First-principles data

beta-SrCN₂, under an applied pressure of 4 GPa / HSE / calculated band gap E_g: 4.5 eV
rhombohedral Bi₂S₂Se [No. 166], -0.8% uniaxial deformation along [11̄00] / CAM-B3LYP / calculated band gap E_g: 4.2 eV
trigonal Sc₂S [No. 164], under uniaxial strain of +3.6% in the [11̄00] direction, other dimensions fixed / TM / calculated band gap E_g: 0.0 eV
cubic Th3P4-type Ti₃N₄ / TASK / calculated band gap E_g: 0.7 eV [lab value: Ti3N4 (phase not stated): optical gap 0.93 eV]
orthorhombic SrCO₃ [No. 44], at the lattice parameters of BaCO₃ / B3PW91 / calculated band gap E_g: 6.0 eV
trigonal SrInFeF₆ [No. 156], at the lattice parameters of BaInFeF₆ / r²SCAN / calculated band gap E_g: 0.8 eV
Sr2AlNbO6 [Fm-3m] / WC / calculated band gap E_g: 3.0 eV
triclinic Cd₂Mg₃ZnS₂Se₄ [No. 1] / HSE / calculated band gap E_g: 2.8 eV
tetragonal AlNiCu₄ [No. 123] / GGA-PBEsol (remark: doubtful: it relaxed to a cell whose proportions differ from the given one's by over 8%) / calculated band gap E_g: 0.0 eV
rhombohedral Sn₂SeS₃ [No. 166] / HSE / calculated band gap E_g: 1.6 eV
rhombohedral ScInN₂ [No. 160], +0.75% uniaxial deformation along [0001] / GW (G0W0@HSE06) / calculated band gap E_g: 2.4 eV
L11 CuNi [No. 166] / r2SCAN+rVV10 / calculated band gap E_g: 0.0 eV
YPd2Sn [Fm-3m], at 7.5 GPa / HSEsol / calculated band gap E_g: 0.0 eV [lab value: YPd2Sn (D0_3 (BiF3 type), Fm-3m) at ambient pressure: band gap 0 eV (a metal, no gap)]
monoclinic PdNiTe₄ [No. 10], under +4.5% shear between [001] and [010] / OFR2 / calculated band gap E_g: 0.0 eV
RbGaIn2Cl6 [R3] / HSE / calculated band gap E_g: 4.0 eV
orthorhombic GeClBr [No. 31] / rVV10 / calculated band gap E_g: 2.0 eV
Al2AsSb [P4/nmm] / HSE / calculated band gap E_g: 0.0 eV
orthorhombic Y₂Si [No. 63] / r2SCAN+SOC / calculated band gap E_g: 0.0 eV
tetragonal Lu₃Si₂N₃O₄ [No. 119] / HISS+SOC / calculated band gap E_g: 3.7 eV
triclinic InAlSe₂ [No. 2] / GGA-PBEsol / calculated band gap E_g: 0.5 eV
ε-Au₃In, biaxially strained by -1.5% in the (001) plane / HSE / calculated band gap E_g: 0.0 eV
Zn2Si [Fm-3m], +2% biaxial strain in the (001) plane, other dimensions held / HSE12s / calculated band gap E_g: 0.0 eV
anatase TiO₂ / HSE / calculated band gap E_g: 3.6 eV [lab value: band gap 3.2 eV (anatase)]
hexagonal Ni₃Ag₂Bi [No. 187] / HSE / calculated band gap E_g: 0.0 eV